Calculated properties

| Crystal | System | Method | Remark | Defect transition level (+1/-1) above EV of Si0.75Ge0.25 [eV] |
|---|---|---|---|---|
| interstitial hydrogen near the SiO2-on-Si0.75Ge0.25(001) interface, Si0.75Ge0.25 strained to Si | 1.0 Å into the amorphous SiO2 from interface 2, bonded to 1 O at charge +1, bonded to 1 Si at charge -1 | HISS | one site in one model; the same calculation in HSE06 missed its lab check | 0.86 |